TaVNb₂S₈, ultrathin sheet / WC / computed E_gap 0.00 eV
Mn2ZnS3 (Immm), (001) surface, 5.3 Å film / DFT (PBEsol) (remark: not the ground state) / computed E_gap 0.00 eV
rhombohedral MoS₂ / HSE06 hybrid DFT / computed E_gap 1.33 eV
(1 1 0) thortveitite-type In₂Ge₂O₇ surface, 10.5 Å film / r2SCAN meta-GGA / computed E_gap 2.38 eV; vs observed: bulk In2Ge2O7 (C2/m): band gap = 4.43 eV
(0 1 0) monoclinic ordered Sc₀.₇₅In₀.₂₅N surface (P2₁/m), 4.9 Å film / DFT (PBE) / computed E_gap 0.46 eV
(1 1 0) NaCl-type LiI surface, 4.3 Å film / DFT (PBE) / computed E_gap 3.93 eV; vs observed: bulk LiI (NaCl structure, Fm-3m): band gap = 6.1 eV
tetragonal ordered Zn₀.₅Hg₀.₅I₂ (P4̄m2) / PBE+D3(BJ) / computed E_gap 1.54 eV
(0 0 1) rock-salt HfN surface, 18.2 Å film / r²SCAN+D3(BJ)-ATM / computed E_gap 0.00 eV; vs observed: bulk HfN (Fm-3m): band gap = 0 eV (a metal, no gap)
L12-ordered Au₃Cu / DFT-LDA / computed E_gap 0.00 eV; vs observed: band gap = 0 eV (ordered L1_2, metallic, no gap)
(1 0 0) tetragonal MgTaNbO₆ surface (P4̄2₁m), 9.5 Å film / DFT (PBE) / computed E_gap 2.78 eV
trigonal Cd₆Te₅S (P31m) / PBE0@PBE / computed E_gap 2.13 eV
(0 0 1) TiN surface, 6.4 Å film / rev-vdW-DF2 / computed E_gap 0.00 eV; vs observed: bulk TiN (rock-salt (B1), Fm-3m): band gap = 0 eV (a metal, no gap)
(112̄0) rhombohedral NaTaN₂ surface (R3̄m), 4.7 Å film / HSE06@PBE / computed E_gap 1.73 eV
(112̄0) trigonal Al₃P₂As surface (P3m1), 3.9 Å film / DFT-LDA / computed E_gap 2.06 eV
BiSbSTe2 (R3m), sheet, 2 layers / HSE06@PBE / computed E_gap 0.78 eV
Ga2SeS (Pmn21), (100) surface, 9.3 Å film / r2SCAN meta-GGA / computed E_gap 1.38 eV